First-principles data

According to PBEsol, LiGaSSe [I212121] (-3% biaxial strain in the (010) plane, other dimensions held) has a lowest optical phonon at the zone centre (negative if imaginary) of 79.24 cm⁻¹.
According to PBEsol+D3, MgGa2SiN4 [Pmm2] (remark: doubtful: it includes the strain energy of another functional's geometry) has a formation energy of -1.1 eV per atom.
According to SOGGA, BaCuIn3 [Pm-3m] has a computed band gap of 0.0 eV.
According to r²SCAN, RbO2Cl [Cmcm] (on the lattice of KO2Cl) has a lowest optical phonon at the zone centre (negative if imaginary) of 39.37 cm⁻¹, a mean electronic relative permittivity of 2.640 and a long-wavelength refractive index (mean over directions) of 1.625.
According to OFR2, BeCu2GeTe2Se2 [C2] has a formation energy of -0.3 eV per atom.
At the HSE06 level, Ag3Co4Si4 [I-43m] (remark: doubtful: it includes the strain energy of another functional's geometry) shows a formation energy of 0.1 eV per atom.
According to r²SCAN, Sr2AuO2Cl [R-3m] (on the lattice of Sr2AuO2Br) has a static dielectric constant of 9.
At the HISS level, CaCd2ZnTe4 [R3m] shows a computed band gap of 1.9 eV.